Computed values

According to r²SCAN, Zn4OS3 (space group P-43m) has an energy above the ground-state hull of 79 meV per atom, a cohesive energy of the solid of 3.27 eV/atom and a D_calc of 4.47 g cm⁻³.
According to r²SCAN+rVV10, CaSc2Se4 (space group P2/m) has an energy above the ground-state hull of 13 meV per atom, a cohesive energy of the solid of 5.13 eV/atom and a D_calc of 4.22 g cm⁻³.
At the r²SCAN level, CaHgO2 (space group R-3m) shows an energy above the ground-state hull of 0.0 meV per atom, a cohesive energy of the solid of 3.98 eV/atom, a D_calc of 6.56 g cm⁻³ and a spin-orbit-corrected formation energy per atom of -1.935 eV/atom.
According to r²SCAN, MgGa2SiN4 (space group I-42m) has an energy above the ground-state hull of 29 meV per atom, a cohesive energy of the solid of 4.88 eV/atom and a D_calc of 4.70 g cm⁻³.